Computed values

Hf7Sr2O16 (R-3) (face: (1 1 12)) was studied in r²SCAN+rVV10, where its percentage of total facet area from the {1 1 12} form in the equilibrium morphology equals 0.00 %.